{"compound": "cubic Ce3Pt3Sb4", "space_group": "I-43d", "method": "r2SCAN+rVV10", "rigidity modulus [GPa]": 52, "Young modulus [GPa]": 133}
{"compound": "tetragonal CsNaSe", "space_group": "P4/nmm", "method": "TDDFT on the F centre (PBE0, in an embedded cluster)", "mean F-center absorption energy (TDDFT) [eV]": 2.32, "TD-DFT energy of the lowest component of the F-centre absorption band [eV]": 2.237, "F-center band splitting (TDDFT) [eV]": 0.12}
{"compound": "TiNbAs", "space_group": "Pnma", "system": "(112) surface", "method": "r2SCAN", "E_surf [J m-2]": 1.8}
{"compound": "Heusler MnRh2Sn", "space_group": "Fm-3m", "method": "r2SCAN", "enthalpy of formation [eV per atom]": -0.6}